Calculated properties

According to r2SCAN+rVV10, the 119Sn Mössbauer parameters of AgSn2Se4 (space group I-4, no. 82) has a mean IS (vs. CaSnO3 or SnO2) of 2.32 mm/s.
According to DFT-r2SCAN, La2RuIn8 (space group P4/mmm, no. 123) has a closest Ru–In contact distance of 2.77 angstrom, a smallest indium–indium separation d_min of 2.91 angstrom and a closest La–In contact distance of 3.33 angstrom.
According to r2SCAN shifted to the HSE06 gap, Sr3Si4 (space group P4_2/mnm, no. 136) has a long-wavelength index of refraction of 4.13, an ε_∞ of 17.1, a 589 nm refractive index of 3.71, a birefringence in the long-wavelength limit of 0.125, a birefringence at 589 nm of 0.041 and a photon energy at which the direct absorption coefficient reaches 1 μm⁻¹ of 0.65 eV.
According to r2SCAN+rVV10, C16H12N2O6Zn (space group P-1, no. 2) has a stiffness matrix element C45 of -1.2 GPa, a stiffness matrix element C46 of -0.1 GPa and a stiffness matrix element C56 of -1.8 GPa.
According to DFT-r2SCAN, Sc4BiAs2 (space group Cmcm) has a free-carrier plasma energy without interband screening of 2.25 eV, a lowest of the three principal unscreened plasma energies of 1.23 eV, a lowest plasmon excitation energy of 15.92 eV, a solar absorptance of an opaque sample of 58 %, a visible light transmittance of a 10 nm film of 30 % and a spectral width of the hyperbolic regime of 0.00 eV.
According to DFT-r2SCAN, Y3Mg4Ag4 (space group Immm) has a closest Mg–Ag contact distance of 2.73 angstrom and a closest Y–Ag contact distance of 3.05 angstrom.
According to r2SCAN shifted to the HSE06 gap, Y5O4(SeO3)2Cl3 (space group C2/m) has a refractive index at 589 nm at 26° to the c axis of 1.86, a n (E ∥ b, λ = 589 nm) of 1.92 and a refractive index at 589 nm in a direction 27° from the a axis of 1.97.
At the DFT-r2SCAN level, Sc2ZrRu5Si2 (space group P4/mbm, no. 127) shows a g(E_F) of 0.65 per eV per atom.
According to r2SCAN shifted to the HSE06 gap, AgGaSeS (space group Cc, no. 9) has a long-wavelength index of refraction of 2.55, an ε_∞ of 6.50, a 589 nm refractive index of 2.85, a birefringence in the long-wavelength limit of 0.081, a birefringence at 589 nm of 0.136 and a photon energy at which the direct absorption coefficient reaches 1 μm⁻¹ of 1.94 eV.
According to DFT-r2SCAN, CaLaNi6Pt2B2 (space group P6/mmm) has a closest Ni–B contact distance of 2.03 angstrom, a closest Ni–Pt contact distance of 2.61 angstrom, a closest La–Ni contact distance of 2.92 angstrom and a closest Ca–Pt contact distance of 2.97 angstrom.
At the r2SCAN+rVV10 shifted to the HSE06 gap level, NpGeI6 (space group C2/m, no. 12) shows a n (E ∥ b, λ = 589 nm) of 2.64, a refractive index at 589 nm nearly normal to the bc plane of 2.92 and a refractive index at 589 nm at 4° to the c axis of 3.02.
According to DFT-r2SCAN, Ba4Pt3Ag (space group Pmm2, no. 25) has a stiffness matrix element C11 of 61.0 GPa, a stiffness matrix element C12 of 33.4 GPa, a stiffness matrix element C13 of 28.7 GPa, a stiffness matrix element C22 of 59.2 GPa, a stiffness matrix element C23 of 30.8 GPa and a stiffness matrix element C33 of 58.1 GPa.